r2SCAN predicts that rhombohedral SbGaN2 [No. 160] (remark: doubtful: it relaxed to a cell whose proportions differ from the given one's by over 8%) has an average DOS within approximately ±0.2 eV of the Fermi level of 0.571 states/eV per atom.
r²SCAN+SOC gives NbW3 [Immm] (at 8 GPa) an average DOS within approximately ±0.2 eV of the Fermi level of 0.362 states/eV per atom and a mean magnitude of the group velocity on the Fermi surface of 7.787 10⁵ m/s.